DFT results

- rock salt MgSe [Fm-3m]: DFT (LDA) relative permittivity ε<sub>r</sub> (electronic contribution, averaged over directions) 6.740, direction-averaged n(0) 2.596, birefringence (n<sub>e</sub> − n<sub>o</sub>) 0.000; vs experiment: electronic permittivity = 5.9 (rock salt), refractive index = 2.44 (rock salt, at 589 nm)
- ClF<sub>5</sub>Fr<sub>2</sub>GaNa [I4mm]: DFT (r2SCAN) relative permittivity ε<sub>r</sub> (electronic contribution, averaged over directions) 2.411, direction-averaged n(0) 1.553, birefringence (n<sub>e</sub> − n<sub>o</sub>) -0.013
- ZrPbO4 [I-4m2]: AK13 relative permittivity ε<sub>r</sub> (electronic contribution, averaged over directions) 4.857, direction-averaged n(0) 2.204
- ordered Hf<sub>0.5</sub>Zr<sub>0.5</sub>O<sub>2</sub> [P-4m2], 1:1 superlattice: DFT-PBEsol relative permittivity ε<sub>r</sub> (electronic contribution, averaged over directions) 5.385, direction-averaged n(0) 2.320, birefringence (n<sub>e</sub> − n<sub>o</sub>) -0.121